An O atom (neighbours Zn at 1.81 Å (which has 3 O), Ga at 1.83 Å (4 O), In at 2.10 Å (4 O); 3.99 Å from the defect) at an O vacancy holding one H (charge +1; as H on metal; the missing O was bonded to 2 In and 1 Ga; nearest metals In at 2.0 Å, Ga at 2.0 Å, In at 2.1 Å, Ga at 3.0 Å and In at 3.5 Å) in amorphous InGaZnO4 with a low mass density of 5.24 g cm⁻³ was studied in HSE06 ΔSCF on r2SCAN geometries (remark: not checked against measurements; a learned potential made the glass; without the cell's charged background, about 0.2 eV higher per unit of positive charge), where its O 1s XPS binding energy shift vs. the mean over O atoms in the defect-free film equals 0.79 eV.

An O atom (neighbours Ga at 1.79 Å (which has 4 O), Zn at 1.87 Å (5 O), In at 2.12 Å (4 O); 3.97 Å from the defect) at an O vacancy holding one H (charge -1; as H on metal; the missing O was bonded to 1 In and 3 Ga; nearest metals Ga at 1.8 Å, Ga at 2.2 Å, In at 2.2 Å, Ga at 2.4 Å and Ga at 3.0 Å) in non-crystalline In–Ga–Zn oxide with [In]:[Ga]:[Zn] = 1:3:2 was studied in HSE06 ΔSCF on r2SCAN geometries (remark: not checked against measurements; a learned potential made the glass; metals trap two of the electrons, and in HSE06 such forms are almost never as stable as charge +1; includes a lasting rearrangement of the glass; without the cell's charged background, about 0.2 eV higher per unit of positive charge), where its O 1s XPS binding energy shift vs. the mean over O atoms in the defect-free film equals -0.76 eV.

Within LAK ΔSCF on r2SCAN geometries, an O atom (neighbours In at 2.12 Å (which has 4 O), In at 2.14 Å (5 O), In at 2.29 Å (6 O), In at 2.36 Å (6 O); 2.42 Å from the defect) at an O vacancy holding two H (charge 0; as two H on metals; the missing O was bonded to 3 In; nearest metals In at 2.0 Å, In at 2.1 Å, In at 2.3 Å, In at 2.8 Å and In at 3.3 Å) in amorphous In-Zn-O with In:Zn = 5:1 (remark: not checked against measurements; a learned potential made the glass) is found to have an O 1s XPS binding energy shift vs. the mean over O atoms in the defect-free film of 0.28 eV.

Within r2SCAN ΔSCF, an O atom (neighbours In at 2.07 Å (which has 5 O), In at 2.15 Å (6 O), In at 2.19 Å (6 O)) in amorphous In-Ga-Zn oxide (In:Ga:Zn = 10:1:1) (defect-free, quenched sample 2) (remark: not checked against measurements; a learned potential made the glass) is found to have an O 1s XPS binding energy shift vs. the mean over O atoms in the defect-free film of -0.50 eV.

An O atom (bonded to 1 Al at 1.76 Å and 3 Hf at 1.98 to 2.77 Å; 2.2 Å from the defect's centre; 0.3 Å into the amorphous HfO2 from the interface) at an O vacancy (charge 0; 0.5 Å into the amorphous Al2O3 from the interface) in a stack of a-HfO2/a-Al2O3 stack was studied in HSE06 ΔSCF (remark: atoms' shifts narrowly missed their lab check; one small model of the interface), where its O 1s binding energy shift relative to the average inside the defect-free amorphous HfO2 equals 0.57 eV.

An O atom (in C2H7O2Si; bonded to H and O; accepting an H bond from O, donating an H bond to O) of the adsorbed product of the step O-SiMe2(NMe2)* + H2O2 → O-SiMe2(OOH)* + HNMe2 (earlier: SiMe2(NMe2)2 binds at O-H and loses NMe2 as HNMe2) on α-cristobalite SiO2(101) slab with single (Q3) silanols at a coverage of 4.9 nm⁻² (surface coverage 0.61 nm⁻²) was studied in HSE06 ΔSCF on r2SCAN+rVV10 geometries (remark: not checked against measurements; the product may have lower forms; less sure, as electrons probably drifted into a level that the hole pulls down), where its O 1s CLS vs. gaseous H2O2 (O site bonded to H and O) equals -1.51 eV.

Within r2SCAN ΔSCF, an O atom (neighbours Ga at 1.76 Å (which has 3 O), In at 2.08 Å (5 O), Zn at 2.11 Å (4 O); 3.23 Å from the defect) at an O vacancy (charge +2; the missing O was bonded to 2 Ga and 2 Zn; nearest metals Zn at 2.4 Å, Ga at 2.4 Å, Zn at 2.5 Å, Ga at 3.0 Å and Zn at 3.1 Å) in amorphous In-Ga-Zn oxide (In:Ga:Zn = 1:3:6) (remark: not checked against measurements; a learned potential made the glass; without the cell's charged background, about 0.2 eV higher per unit of positive charge) is found to have an O 1s XPS binding energy shift vs. the mean over O atoms in the defect-free film of 0.31 eV.

An O atom (neighbours Ga at 1.82 Å (which has 3 O), Zn at 1.97 Å (4 O), In at 2.26 Å (6 O); 1.74 Å from the defect) at an O vacancy (charge 0; the missing O was bonded to 1 In, 1 Ga and 1 Zn; nearest metals Ga at 1.4 Å, Zn at 2.0 Å, In at 2.0 Å, In at 3.3 Å and Zn at 3.4 Å) in amorphous In-Ga-Zn oxide (In:Ga:Zn = 2:3:1) was studied in LAK ΔSCF on r2SCAN geometries (remark: not checked against measurements; a learned potential made the glass), where its O 1s XPS binding energy shift vs. the mean over O atoms in the defect-free film equals -0.65 eV.

Within HSE06 ΔSCF on r2SCAN geometries, an O atom (neighbours Ga at 1.84 Å (which has 4 O), Ga at 1.86 Å (4 O), Zn at 1.90 Å (4 O); 2.65 Å from the defect) at an O vacancy holding one H (charge +1; as H on metal; the missing O was bonded to 3 Ga; nearest metals Ga at 1.7 Å, Ga at 2.7 Å, Zn at 3.2 Å, Ga at 3.3 Å and Zn at 3.5 Å) in non-crystalline In–Ga–Zn oxide with [In]:[Ga]:[Zn] = 1:2:1 (remark: not checked against measurements; a learned potential made the glass; without the cell's charged background, about 0.2 eV higher per unit of positive charge) is found to have an O 1s XPS binding energy shift vs. the mean over O atoms in the defect-free film of 0.55 eV.

An O atom (in C4MoO4; bonded to C and Mo) of reacted Mo(CO)6 (split into C4MoO4 (on Rh) and 2 × CO (on Rh)) on uncovered (111) face of rhodium (surface coverage 1.01 nm⁻²) was studied in r2SCAN ΔSCF on r2SCAN+rVV10 geometries (remark: not checked against measurements; other products may be lower), where its O 1s XPS chemical shift (work function of the adsorbate-free surface added) from O bound to C in gas-phase molybdenum hexacarbonyl equals -3.83 eV, its initial-state part of the O 1s shift (relative to O bonded to C in gaseous hexacarbonylmolybdenum, after adding the adsorbate-free surface's work function) equals -0.95 eV and its final-state (screening) part of the O 1s shift (relative to O bonded to C in gaseous hexacarbonylmolybdenum, after adding the adsorbate-free surface's work function) equals -2.88 eV.

An O atom (bonded to 3 Al at 1.78 to 1.82 Å; 0.4 Å into the amorphous Al2O3 from the interface) in a stack of a-Al2O3/a-Si3N4 stack was studied in r2SCAN ΔSCF on HSE06 geometries (remark: atoms' shifts narrowly missed their lab check; one small model of the interface), where its O 1s binding energy shift relative to the average inside the amorphous Al2O3 equals -0.22 eV.

Within HSE06 ΔSCF on r2SCAN geometries, the (V_O + C_O) complex in monoclinic ZrO2 (charge -2, on the O site with 4 Zr at 2.15 to 2.27 Å, atom: O with 3 Zr at 2.00 to 2.18 Å, 2.6 Å from the defect) (remark: such values missed their lab check) is found to have an O 1s core-level shift relative to the same site in the perfect crystal of -0.72 eV and an O 1s core-level binding energy shift relative to the average over O sites in the perfect crystal of -0.97 eV.